DFT results

At the r²SCAN+rVV10 level, cubic In$_3$MgTe$_4$ in No. 221 shows a magnetic moment per atom of 0.00 Bohr magnetons per atom. At the r2SCAN level, tetragonal Pt$_5$ScSi in No. 123 shows a magnetic moment per atom of 0.00 Bohr magnetons per atom. At the r²SCAN+rVV10 level, monoclinic HfAgCsSe$_3$ in No. 11 shows a magnetic moment per atom of 0.00 Bohr magnetons per atom. According to r2SCAN, tetragonal PtGe$_2$O$_6$ in No. 136 has a magnetic moment per atom of 0.00 Bohr magnetons per atom. According to r2SCAN, monoclinic Re$_2$W$_5$C$_7$ in No. 5 has a magnetic moment per atom of 0.00 Bohr magnetons per atom. According to r2SCAN, orthorhombic Ti$_4$Sr$_3$O$_{11}$ in No. 65 has a magnetic moment per atom of 0.00 Bohr magnetons per atom. According to r²SCAN+rVV10, trigonal ThCeO$_4$ in No. 164 has a magnetic moment per atom of 0.00 Bohr magnetons per atom. According to r²SCAN+rVV10, LiTlCa2O4 in I4/mmm has a magnetic moment per atom of 0.00 Bohr magnetons per atom. According to r2SCAN, Ni3Sn-type La3Al in P63/mmc has a magnetic moment per atom of 0.00 Bohr magnetons per atom. At the r²SCAN+rVV10 level, K17SrMg9OF35 in I4mm shows a magnetic moment per atom of 0.00 Bohr magnetons per atom. At the r2SCAN level, rhombohedral NbHgMgTlO$_6$ in No. 146 shows a magnetic moment per atom of 0.00 Bohr magnetons per atom. At the PBEsol level, rhombohedral Ti$_7$C$_6$ in No. 148 shows a magnetic moment per atom of 0.00 Bohr magnetons per atom. According to r2SCAN, rhombohedral Al$_2$ScB$_4$ in No. 166 has a magnetic moment per atom of 0.00 Bohr magnetons per atom. According to r2SCAN, orthorhombic Ta$_{68}$CsS$_8$ in No. 65 has a magnetic moment per atom of 0.00 Bohr magnetons per atom. At the r2SCAN level, orthorhombic WTa$_2$C$_3$ in No. 62 shows a magnetic moment per atom of 0.00 Bohr magnetons per atom. At the r2SCAN level, tetragonal Be$_3$ZnO$_4$ in No. 121 shows a magnetic moment per atom of 0.00 Bohr magnetons per atom. At the r2SCAN level, monoclinic Pd$_{15}$MnS$_{16}$ in No. 12 (remark: the magnetic order is undecided) shows a magnetic moment per atom of 0.13 Bohr magnetons per atom. According to r2SCAN, monoclinic CuRh$_4$MnBa$_4$ in No. 10 (remark: the magnetic order is undecided) has a magnetic moment per atom of 0.05 Bohr magnetons per atom. At the r²SCAN+U level, tetragonal VMgLiO$_4$ in No. 82 shows a magnetic moment per atom of 0.00 Bohr magnetons per atom. According to r2SCAN, monoclinic AlGaO$_3$ in No. 11 has a magnetic moment per atom of 0.00 Bohr magnetons per atom. At the r²SCAN+rVV10 level, orthorhombic Nb$_2$TaRbO$_8$ in No. 63 shows a magnetic moment per atom of 0.00 Bohr magnetons per atom. According to r2SCAN, tetragonal Pt$_5$Mg$_3$Ge in No. 129 has a magnetic moment per atom of 0.00 Bohr magnetons per atom. According to HSE06, tetragonal ZnN$_2$H$_4$ in No. 122 has a magnetic moment per atom of 0.00 Bohr magnetons per atom. At the r²SCAN+rVV10 level, TlZr4Te5 in P63/mmc shows a magnetic moment per atom of 0.00 Bohr magnetons per atom.